Simulation summary

## (001) PtNi2F8 surface (C2/m), film 8.3 angstroms in thickness
GGA-PBEsol results
remark: not the ground state
ionization energy: 6.68 eV

## cubic Laves phase LaAl2 (Fd-3m), Ge substituting for Al, 1 in 16
HSE results
density of states N(E) averaged over approximately E_F ± 0.4 eV: 0.435 states/eV per atom

## W4Ag (I4/m), Mg substituting for Ag, 1 in 5
SCAN results
density of states N(E) averaged over approximately E_F ± 0.4 eV: 0.733 states/eV per atom

## (100) Cd3STe2 surface (Imm2), film 11.1 angstroms in thickness
HSE results
mean nearest-neighbor separation: 2.613 angstrom
separation of the film's two opposite outermost atomic planes: 9.539 angstrom
separation of the closest pair of atoms: 2.468 angstrom

## Zr2N2O (I4/mmm), (100) surface, 10.0 Å film
LDA results
remark: doubtful: it includes the strain energy of another functional's geometry
E_surf: 1.30 J/m^2

## LiNbO3-type TaLiO3, substitutional Ca impurity at the Li site, 1 out of 8
GGA-PBEsol results
remark: doubtful
net spin magnetic moment per cell: 0.117 μB
maximum spin magnetic moment on a single atom: 0.024 μB

## Ga3Al3Zn2Ti4 (Cm)
HSE12s results
density of states N(E) averaged over approximately E_F ± 0.4 eV: 0.318 states/eV per atom
energy relative to the composition-weighted average of Ti2ZnAl3 and Ti2ZnGa3 in their Cmmm forms: -6.432 meV/atom

## IrO2 (Pa-3), F substituting for O, 1 in 16
r2SCAN+D3(BJ)-ATM results
density of states N(E) averaged over approximately E_F ± 0.4 eV: 0.591 states/eV per atom

## Cd3Mg2SeTe4 (R3m)
r²SCAN results
hole effective mass (harmonic mean over directions): 0.336 m_e

## Cu6Pt (R-3)
PET-OMat-S (machine-learned potential) results
bulk modulus K: 157 GPa

## (010) Mo3Nb2Ti surface (Cmm2), film 9.0 angstroms in thickness
HSE results
calculated band gap: 0.00 eV

## cubic TaKO3, substitutional Ti impurity at the K site, 1 out of 8
PBEsol+DMFT results
largest long-lived d-shell local moment in the paramagnetic state: 1.706 μB
largest equal-time local magnetic moment of any d shell: 1.918 μB

## PtCo4Ir2 (Imm2)
r²SCAN results
density of states N(E) averaged over approximately E_F ± 0.2 eV: 1.164 states/eV per atom
spin polarization near the Fermi level: -33.08 %
maximum spin magnetic moment on a single atom: 2.016 μB

## (110) PdPt4Ti5 surface (P4/mmm), film 5.9 angstroms in thickness
GGA-PBEsol results
work function φ: 4.30 eV

## (110) PdTi5 surface (P4/mmm), film 4.1 angstroms in thickness
HSE12s results
density of states N(E) averaged over approximately E_F ± 0.2 eV: 0.789 states/eV per atom

## Sn2Pb8SeS5Te4 (Amm2)
MACE-MPA-0 (machine-learned potential) results
remark: doubtful: the cell and its end members may not have kept one structure
energy relative to the composition-weighted average of Pb4SnSe3Te2 and Pb4SnS3Te2 in their I4mm forms: 1.808 meV/atom

## Cd3Mg3Se4Te2 (P3m1), substitutional Bi impurity at the Se site (site 1 of 4), 1 out of 16
r2SCAN+D3(BJ) results
remark: doubtful: the moment doesn't fit the electron count, so bands are partly filled on this k-mesh
net spin magnetic moment per cell: 0.778 μB
maximum spin magnetic moment on a single atom: 0.232 μB

## (010) ordered CuTe0.5Se1.5 surface (Cc), film 17.1 angstroms in thickness
GGA-PBEsol results
E_surf: 0.20 J/m^2

## NiPt5Ge3 (Amm2)
HSE results
calculated band gap: 0.00 eV

## (0001) Bi2S3 surface (R-3c), film 9.3 angstroms in thickness
vdW-DF3-opt2 results
electron affinity (EA): 3.87 eV

## (10-11) Ir2CaO6 surface (P-31m), film 6.6 angstroms in thickness
GGA-PBEsol results
net spin moment: 0.04 μB per atom

## NbIr (P4/mmm), (101) surface, 4.6 Å film
HISS results
remark: doubtful: it includes the strain energy of another functional's geometry
E_surf: 2.46 J/m^2

## ScIrGa2 (P21/m), Ta substituting for Sc, 1 in 8
r²SCAN results
remark: doubtful: two programs disagree under PBEsol
lattice parameter b: 6.522 angstrom

## CuLi3Cl4 (R3m), substitutional Te impurity at the Cl site (site 4 of 4), 1 out of 16
r²SCAN results
net spin magnetic moment per cell: 1 μB
maximum spin magnetic moment on a single atom: 0.225 μB